DFT results

| Formula | Case | Functional | Remark | Zn 2p XPS binding energy shift vs. the mean over Zn atoms in the defect-free film [eV] |
|---|---|---|---|---|
| amorphous InGaZnO4 of low density (5.24 g/cm³) | Zn atom (neighbours O at 1.92, 1.92, 1.97 and 2.07 Å; nearest metal Zn at 2.92 Å), defect-free, quenched sample 5 | r2SCAN ΔSCF | not checked against measurements; a learned potential made the glass | -0.26 |